{"formula": "amorphous Ga-Zn oxide (Ga:Zn = 1:2)", "case": "Ga atom (bonded to 4 O at 1.85 to 1.89 Å), defect-free, quenched sample 7", "xc": "HSE06 on r2SCAN geometries", "remark": "such values missed their lab check; a learned potential made the glass; the sign means little, as η is near 1", "quadrupole coupling C_Q of ⁷¹Ga [MHz]": -10.9}
{"formula": "amorphous GaZnO_x (Ga/Zn = 1/1)", "case": "Ga atom (bonded to 4 O at 1.82 to 1.88 Å) (the higher in coupling of 2 such), defect-free, quenched sample 3", "xc": "DFT (r2SCAN)", "remark": "such values missed their lab check; a learned potential made the glass", "quadrupole coupling C_Q of ⁷¹Ga [MHz]": 13.7, "field-gradient asymmetry η": 0.38}